Q: What does HSE06, on the structure from r2SCAN, of the electrons alone, at long wavelengths give for GaAl3O6 in R-3?
A: The Δn (HSE06) is 0.013 and the HSE06 refractive index is 1.798.

Task: estimate the r2SCAN result for AgHg$_{2}$InS$_{4}$ in No. 8.
Answer: atomic volume 25 Å³ per atom

Task: estimate the HSE06 result for HgZn$_{2}$Te$_{3}$ in No. 9.
Answer: formation energy from the elements -0.5 eV/atom

Task: estimate the r2SCAN result for MgZn$_{2}$N$_{2}$ in No. 164.
Answer: atomic volume 11 Å³ per atom